DFT results

| Crystal | Symmetry | Case | Functional | Remark | Result |
|---|---|---|---|---|---|
| wurtzite Zn<sub>0.67</sub>Mg<sub>0.33</sub>O(0001) film sandwiched between two Cu(111) electrodes under short-circuit boundary conditions | - | single-domain ordered alloy film of 8 cation planes, less abundant cation in zigzag chains, atomically sharp contacts to fcc copper strained to the film, first plane at the interface P points away from | r2SCAN+rVV10 | not checked against measurements | out-of-plane polar offset Δz(cation–anion) at cation plane 1 0.60 Å; out-of-plane polar offset Δz(cation–anion) at cation plane 2 0.61 Å; out-of-plane polar offset Δz(cation–anion) at cation plane 3 0.62 Å; out-of-plane polar offset Δz(cation–anion) at cation plane 4 0.62 Å; out-of-plane polar offset Δz(cation–anion) at cation plane 5 0.62 Å; out-of-plane polar offset Δz(cation–anion) at cation plane 6 0.61 Å |
| polar o-ZrO<sub>2</sub> co-doped with cation-site Y (3.12%) and anion-site Cl (1.56%) | - | unstressed, disorder represented by a single Zr<sub>31</sub>YO<sub>63</sub>Cl quasirandom cell | HSE06 | not checked against measurements | VRH bulk modulus 197 GPa; G<sub>VRH</sub> 104 GPa |
| Si(100)-(2×1), with one NH2 and one H on each dimer, and every NH2 on the same side of the row | - | etch step (*Si)2(*SiH)Si(NH2) + HBr(g) → (*Si)2SiBr(NH2) + *SiH2 (HBr breaking the Si-Si dimer bond), 1.18 nm² cell | r2SCAN+rVV10 | this method missed its lab check on barriers; a higher saddle may lie on the way | TS energy relative to isolated reactants 0.35 eV; activation energy of the reverse reaction 1.44 eV |
| Hf-O bond scission in HfF<sub>3</sub>-OSi(OH)<sub>3</sub> (Hf silicate cluster model) by aqueous HF in the presence of H<sub>3</sub>O⁺ | - | via initial addition of the incoming ligand to the metal, 1 M etchant as a preformed complex, 3 added explicit waters | ωB97M-V/C-PCM//B3LYP-D4 | this method missed its lab check; B3LYP-D4 and ωB97M-V disagree, so the saddle may be misplaced; the metal has fewer neighbors than in many solids, so may react far more easily than its film; the metal may hold too few waters; ωB97M-V's barriers on metals are below measured ones; forms with a further bridge, which can be much lower, were left out | free energy of activation ΔG<sub>act</sub> (25 °C, max. rise from reactants or any prior minimum) 23.0 kJ mol⁻¹; decadic logarithm of the Eyring–Polanyi rate per bond in s⁻¹ at 25 °C with the pre-formed etchant complex at 1 mol dm⁻³ 8.8 |
| interstitially incorporated O close to where the SiO<sub>2</sub> film meets the 4H-SiC(1-100) substrate | - | 0.1 Å from interface 2 in a-SiO<sub>2</sub>, bonded to 3 Si for q = +2 and to 2 Si for q = -2 | HSE06 | one site in one model; the defect moves or rebonds away from this site; its depth differs with its charge | integrated spin density in charge state +2 0.00 Bohr magnetons; distance from the O atom to its nearest bonded neighbor, Si, in the +2 charge state 1.770 Å; IAO partial charge on O (charge state +2) -0.79 e |
| 3R-MoS2 | R3m | K on Mo's site | r2SCAN+rVV10 with HSE06 band edges | - | charge-state transition level (-/2-) referenced to the VBM 0.83 eV; charge-state transition level (-/2-) under the CBM 0.60 eV |
| defect complex of an oxygen vacancy and an added nitrogen atom near the a-SiO<sub>2</sub>/a-InGaZnO<sub>4</sub> heterointerface (model 2) | - | z = 2.3 Å into amorphous InGaZnO<sub>4</sub>, with z = 0 at interface 1 | HSE06 | one site in one model | integrated spin density in charge state +3 0.00 Bohr magnetons; distance from the N atom to its nearest bonded neighbor, O, in the +3 charge state 1.418 Å; IAO partial charge on N (charge state +3) -0.27 e |
| H2O adsorbed on Ir(111) precovered with 1.9 hfac per nm² | - | 1.61 nm² cell, hfac: hexafluoroacetylacetonate | rev-vdW-DF2 | the layer rearranges into a higher form than its reference, and a lower one may exist | nearest-neighbour O_ads–Ir_surf distance 2.19 Å; longest intra-adsorbate O-H bond length 1.00 Å |
| monoclinic hafnium dioxide | - | Ta–H defect pair (Ta<sub>Hf</sub>–H<sub>i</sub>), net charge 0 e | r2SCAN | - | ⟨q<sub>Bader</sub>⟩ over 2 O atoms at 1.9 Å from the defect centre -1.29 e; q<sub>Bader</sub>(O) for one atom 2.0 Å from the defect center -1.25 e; q<sub>Bader</sub>(O) for one atom 2.1 Å from the defect center -1.33 e; q<sub>Bader</sub>(Hf) for one atom 2.7 Å from the defect center 2.65 e; q<sub>Bader</sub>(O) for one atom 2.8 Å from the defect center -1.27 e; q<sub>Bader</sub>(O) for one atom 2.9 Å from the defect center -1.34 e |
| wurtzite CdS (P63mc) with an Cl-for-S substitution level of 1.39%, 2.8×10²⁰ per cm³ | - | periodically arranged neutral impurities, cell dimensions from r2SCAN+rVV10 for the undoped crystal, no spin-orbit interaction | r2SCAN | not checked against measurements | band velocity at E<sub>F</sub> normalised to the undoped value after correction for band folding by the dopant array 0.99; unfolded-band spectral weight at k<sub>F</sub> 98 %; Cl-derived fraction of the band at the Fermi level E<sub>F</sub> 0.7 %; projection of the pristine host band onto the atom the dopant replaces, at the Fermi surface 0.7 % |
| amorphous In-Ga oxide (In:Ga = 3:1) | - | O atom (bonded to 1 In and 2 Ga; 2.63 Å from the defect) at an O vacancy (charge +2; the missing O was bonded to 2 In and 1 Ga; nearest metals Ga at 2.3 Å, In at 2.5 Å, In at 2.5 Å, Ga at 2.6 Å and In at 2.9 Å) | r2SCAN | such values missed their lab check; a learned potential made the glass | nuclear quadrupole coupling constant C_Q of ¹⁷O 4.34 MHz; EFG asymmetry parameter η 0.72 |
| bare Cu2O(111) | - | C atom (in C5H8N2; bonded to 3 H and N; one of 2 alike) of reacted 1,3-dimethylimidazol-2-ylidene (turned into C5H8N2O (with O from the slab, with no bond to the surface)), coverage 0.81 per nm² | r2SCAN ΔSCF on r2SCAN+rVV10 geometries | not checked against measurements; another termination may be more stable; the surface is metastable, as it has a lower form; includes a rearrangement of the slab; other products may be lower | core-level C 1s binding-energy shift (relative to C bonded to 3 H and N in gaseous IMe) -0.01 eV; initial-state part of the C 1s shift (relative to C bonded to 3 H and N in gaseous IMe) 1.48 eV; final-state (screening) part of the C 1s shift (relative to C bonded to 3 H and N in gaseous IMe) -1.49 eV |
| first intermediate in the aqueous cleavage of the In-O bond of In(OH)2(H2O)-OIn(OH)2(H2O) (a cluster model of In2O3) by two HF | - | 3 further explicit waters, etchant at 1 mol/L, its parts already together, a path on which the metal first binds the new group; at this point: with the bond whole and a new group other than water on the metal | ωB97M-V/SMD//B3LYP-D4 | - | WBI of the In–O bond to the leaving group 0.36; IAO atomic charge at the In centre 1.59 e; IAO charge on the leaving O -0.92 e; Wiberg bond index (WBI) for the new In-F bond 0.43 |
| interstitial H near the interface of HfO2 on GaN(0001) | - | 0.1 Å into the GaN from interface 2, the N face, (000-1), of GaN against HfO2, bonded to 1 N at charge +1, bonded to 3 Hf at charge -1 | HSE06 | one site in one model; shallow levels aren't counted; includes a wider rearrangement of the stack | lowest-energy charge state with the Fermi level at the GaN valence band edge 1 e; equilibrium charge state with E<sub>F</sub> at the conduction band edge of GaN -1 e |
| SiO<sub>2</sub> on (110) silicon | - | Si dangling bond (backed by two O and one Si) with added O (charge -1; 1.8 Å into the amorphous SiO2 from the interface; nearest its centre are O at 0.8 Å, Si at 0.8 Å and O at 2.0 Å) in a stack | PBEsol on HSE06 geometries | atoms' shifts narrowly missed their lab check; one small model of the interface | initial-state Si 2p BE with the defect minus that without it, for one atom 0.8 Å from the defect center 0.19 eV; defect-induced initial-state O 1s binding-energy shift for one atom 2.0 Å from the defect center (lower-valued of 2 site types at that distance) -0.18 eV; defect-induced initial-state O 1s binding-energy shift for one atom 2.0 Å from the defect center (higher-valued of 2 site types at that distance) -0.11 eV; initial-state Si 2p BE with the defect minus that without it, for one atom 2.4 Å from the defect center -1.10 eV; initial-state Si 2p BE with the defect minus that without it, for one atom 2.6 Å from the defect center -0.02 eV; defect-induced initial-state O 1s binding-energy shift for one atom 3.2 Å from the defect center (lower-valued of 2 site types at that distance) -1.32 eV |
| OH-terminated amorphous SiO<sub>2</sub> (4.1 OH nm⁻²) | - | band of the Si-O stretch of OH bonded to Si (mixed with the motion of the slab's own bonds; the 2nd highest in wavenumber of 3 such; 3 modes per cell) at the reacting site after the step O-H* + O-Ru(C5H5)* → (O)2Ru* + CpH (earlier: RuCp2 binds at O-H and loses Cp as CpH), cell area 1.5 nm² | PBEsol | not checked against measurements; one small patch, and a learned potential made the glass; the product may have lower forms | IR intensity per cell with the field normal to the surface 42 km/mol |
| isolated Cd atom on substrate-free 1T-ZrS<sub>2</sub> single layer with a cross-layer S vacancy pair on nearest-neighbour top and bottom sites | - | transition state for permeation through the layer | r2SCAN+rVV10 | - | d<sub>⊥</sub> from the sheet mid-plane 0.04 Å; Bader effective charge of Cd, positive for electron loss -0.02 e; Hirshfeld spin moment of Cd 0.00 Bohr magnetons; total magnetization 0.0 Bohr magnetons; shortest Cd-S distance 2.63 Å; shortest Cd-Zr distance 2.69 Å |
| decomposition of surface-bound CH<sub>3</sub>CH(CH<sub>3</sub>)OH to surface-bound CH<sub>3</sub>CH(CH<sub>2</sub>)OH and hydrogen adatom on Pt(111) | - | - | RPBE//rev-vdW-DF2 | the reactant is unbound in this method, so this means little | activation energy (E<sub>a</sub>) relative to the adsorbed reactant state 1.07 eV |
| cobalt metal | Fm-3m, #225 | interstitial-interstitial C–H complex, supercell, N<sub>sites</sub> = 108 | r2SCAN | - | distance between the carbon and hydrogen atoms in the most energetically favorable arrangement found 3.56 Å |
| Si–H bond oxidation in SiF<sub>3</sub>-H by aqueous ClO⁻ | - | stepwise oxidation mechanism, 3 additional explicit waters, etchant concentration 1 mol/L | ωB97M-V/SMD//B3LYP-D4 | this method missed its lab check; no saddle was found, so a constrained structure stands in for it | ΔE<sub>elec</sub> of TS1 (Si-O formation) vs. separated reactants -18.4 kJ mol⁻¹ |
| amorphous Ga-Zn oxide (Ga:Zn = 2:1) | - | O atom (bonded to 2 Ga and 1 Zn; 3.94 Å from the defect) at an O vacancy with one H 2.6 Å away (charge -1; as H on metal; the missing O was bonded to 3 Ga; the metals nearest to the vacant site are Ga at 1.4 Å, Ga at 1.6 Å, Ga at 2.2 Å, Ga at 3.4 Å and Zn at 3.4 Å) | r2SCAN | not checked against measurements; a learned potential made the glass; metals trap two of the electrons; without the cell's charged background, about 0.2 eV higher per unit of positive charge; with the core hole its sign may differ | O 1s binding energy shift in the initial-state approximation, relative to the O mean in the pristine film -0.66 eV; initial-state oxygen 1s core-electron binding energy minus that of the same atom without the defect -0.23 eV |
| Bi on W's site in amorphous W4N | - | mean over sites | PBEsol on r2SCAN geometries | not checked against measurements; a learned potential made the glass | substitutional energy with respect to bulk bismuth and bulk tungsten 2.46 eV |
| CO on the W-ended clean WC(0001) slab | - | molecular adsorption, coverage 1.14 nm⁻² | RPBE | - | shortest interfacial C-W bond, adsorbate C to substrate W 1.99 Å |
| indium(III) phosphide | - | C–C defect pair (C<sub>P</sub>–C<sub>P</sub>), charge +1, spin 1/2, about Cs symmetry, nucleus: C with 1 C at 1.26 Å and 1 In at 2.35 Å, part of the defect, 4.14 Å from the atom with the most spin | DD-PBE0 on HSE06 geometries | this charge is never the stable one | A<sub>iso</sub>(¹³C) -3.37 MHz; b(¹³C) (where A∥ = a + 2b) 0.11 MHz; net unpaired spin inside the atomic Voronoi polyhedron 0.000 electrons |